Computed values

| Formula | Space group | Case | Method | Remark | Result |
|---|---|---|---|---|---|
| tetragonal Bi2OS2(001) covered by hexagonal TaS2(0001) | - | - | r²SCAN+rVV10 with HSE06 band edges | this method failed a lab check: a barrier's change between two metals on one substrate | electron barrier 0.64 eV; hole barrier 0.03 eV |
| Ba3Nb2O18P4 | P-1 | Ba interstitial (Ba_i) | r²SCAN with HSE06 band edges | further charges may be stable | classical barrier to nonradiative capture (hole capture at charge +1) 3.52 eV |